Computed values

With r2SCAN, we obtain for the (1 1 3) surface plane of Ca1 Cu4 P3 in P4/mmm, tetragonal a surface energy of 0.8 J/m2. With r2SCAN+rVV10, we obtain for fcc Rh a density of 12.58 g/cm³, an energy above competing phases of 2 meV/atom, a cohesive energy of 5.82 eV/atom and a states at Fermi level of 1.22 per eV per atom. As measured, Rh (Fm-3m) has a density of 12.44 g/cm³ (fcc, 293 K) and a cohesive energy of 556 kJ/mol (enthalpy of atomization). With HSE06, we obtain for TaNb2O6 in P42/mnm a formation energy of -2.7 eV/atom. With HSE06, we obtain for Al4 As1 Bi3 in P-43m, cubic a calculated band gap of 0.6 eV. Calculations on CaBeGe in P-6m2 with r2SCAN yield a magnetic moment of 0.0 μB/atom. Calculations on Be1 Cd1 Te2 in I-42d, tetragonal with phonons at Γ and the response to a field (r2SCAN) yield a static permittivity, as AMSET was given it of 10.0 and a polar phonon's effective energy of 23 meV. Calculations on As2 Li4 Y1 in R-3m, rhombohedral with r2SCAN yield a root-mean-square Fermi velocity of 5.25 10⁵ m/s, a plasma frequency along a of 3.03 eV, a plasma frequency along b of 3.03 eV and a plasma frequency along c of 3.40 eV. With r2SCAN, we obtain for inverse Heusler Fe2CoAl a bulk modulus of 167 GPa.